DFT results

formula	space group	case	theory	result
Na2Rh	Fm-3m	at 2 GPa	PBEsol+DMFT	largest screened d-shell local moment in the paramagnetic phase 0.719 Bohr magnetons; max. instantaneous d moment 1.001 Bohr magnetons; m*/m_band 3.655
ZrNb2W3	P4/mmm, tetragonal	-	PBEsol+DMFT	largest screened d-shell local moment in the paramagnetic phase 0.078 Bohr magnetons; max. instantaneous d moment 1.700 Bohr magnetons; m*/m_band 1.019
NbZn	P4/mmm	-	PBEsol+DMFT	largest screened d-shell local moment in the paramagnetic phase 0.100 Bohr magnetons; max. instantaneous d moment 1.763 Bohr magnetons; m*/m_band 1.124
Mn3ZnC	Pm-3m, cubic	(110)-plane biaxial strain: -1.2%	PBEsol+DMFT	largest screened d-shell local moment in the paramagnetic phase 2.567 Bohr magnetons; max. instantaneous d moment 3.009 Bohr magnetons
Co5Al4Ge	P4/mmm, tetragonal	-	PBEsol+DMFT	largest screened d-shell local moment in the paramagnetic phase 0.288 Bohr magnetons; max. instantaneous d moment 1.343 Bohr magnetons; m*/m_band 1.485
TiSi3C4	Amm2, orthorhombic	+0.75% uniaxial deformation along [010]	PBEsol+DMFT	largest screened d-shell local moment in the paramagnetic phase 0.000 Bohr magnetons; max. instantaneous d moment 1.435 Bohr magnetons
IrRhCdAl	F-43m, cubic	-	PBEsol+DMFT	largest screened d-shell local moment in the paramagnetic phase 0.043 Bohr magnetons; max. instantaneous d moment 1.114 Bohr magnetons; m*/m_band 1.060
SnFe3Ge2	P6/mmm, hexagonal	-1.5% strain along [11-20], no Poisson relaxation	PBEsol+DMFT	largest screened d-shell local moment in the paramagnetic phase 1.234 Bohr magnetons; max. instantaneous d moment 2.025 Bohr magnetons; m*/m_band 2.890
CaNbNO2	P4mm, tetragonal	-	PBEsol+DMFT	largest screened d-shell local moment in the paramagnetic phase 0.026 Bohr magnetons; max. instantaneous d moment 1.452 Bohr magnetons
Co3Rh	Pm-3m, cubic	same cell size and shape as Ir3Rh	PBEsol+DMFT	largest screened d-shell local moment in the paramagnetic phase 1.635 Bohr magnetons; max. instantaneous d moment 1.922 Bohr magnetons; m*/m_band 6.643
Mn2CoNi	I-4m2, tetragonal	-	PBEsol+DMFT	largest screened d-shell local moment in the paramagnetic phase 2.140 Bohr magnetons; max. instantaneous d moment 2.798 Bohr magnetons
Sc2Mn3Ir	R-3m, rhombohedral	-	PBEsol+DMFT	largest screened d-shell local moment in the paramagnetic phase 1.002 Bohr magnetons; max. instantaneous d moment 2.275 Bohr magnetons; m*/m_band 1.988
MnFeAs4	P2/m, monoclinic	-	PBEsol+DMFT	largest screened d-shell local moment in the paramagnetic phase 1.291 Bohr magnetons; max. instantaneous d moment 2.196 Bohr magnetons; m*/m_band 2.589
NiAl2	Fm-3m, cubic	-	PBEsol+DMFT	largest screened d-shell local moment in the paramagnetic phase 0.016 Bohr magnetons; max. instantaneous d moment 0.925 Bohr magnetons; m*/m_band 1.059
LaRhP	I41md, tetragonal	-1.6% uniaxial deformation along [110]	PBEsol+DMFT	largest screened d-shell local moment in the paramagnetic phase 0.065 Bohr magnetons; max. instantaneous d moment 1.180 Bohr magnetons; m*/m_band 1.063
LaCo3Pd2	Cmmm	-2% uniaxial strain along [010]	PBEsol+DMFT	largest screened d-shell local moment in the paramagnetic phase 1.229 Bohr magnetons; max. instantaneous d moment 1.729 Bohr magnetons; m*/m_band 3.466
NiAu4Ag	P4/mmm, tetragonal	[100], [001] shear strain component = +4.5%	PBEsol+DMFT	largest screened d-shell local moment in the paramagnetic phase 0.388 Bohr magnetons; max. instantaneous d moment 1.009 Bohr magnetons; m*/m_band 1.765
NbVN2	Pmm2	1 + 1 superlattice	PBEsol+DMFT	largest screened d-shell local moment in the paramagnetic phase 0.079 Bohr magnetons; max. instantaneous d moment 1.672 Bohr magnetons; m*/m_band 1.193
Ta2NbIr	Fm-3m, cubic	-	PBEsol+DMFT	largest screened d-shell local moment in the paramagnetic phase 0.022 Bohr magnetons; max. instantaneous d moment 1.670 Bohr magnetons; m*/m_band 1.018
1T-VSe2	-	-	PBEsol+DMFT	largest screened d-shell local moment in the paramagnetic phase 0.627 Bohr magnetons; max. instantaneous d moment 1.929 Bohr magnetons; m*/m_band 1.617
ordered CoAlSi0.5Ge0.5	Imma, orthorhombic	-	PBEsol+DMFT	largest screened d-shell local moment in the paramagnetic phase 0.247 Bohr magnetons; max. instantaneous d moment 1.339 Bohr magnetons; m*/m_band 1.411
Zr2MoAu	Fm-3m, cubic	-	PBEsol+DMFT	largest screened d-shell local moment in the paramagnetic phase 0.105 Bohr magnetons; max. instantaneous d moment 1.691 Bohr magnetons; m*/m_band 1.030
Ir3Ni3Ge2Si	P-62m	-	PBEsol+DMFT	largest screened d-shell local moment in the paramagnetic phase 0.053 Bohr magnetons; max. instantaneous d moment 0.961 Bohr magnetons; m*/m_band 1.104
A15 Cr3Pt	-	at 6 GPa	PBEsol+DMFT	largest screened d-shell local moment in the paramagnetic phase 0.529 Bohr magnetons; max. instantaneous d moment 2.108 Bohr magnetons; m*/m_band 1.562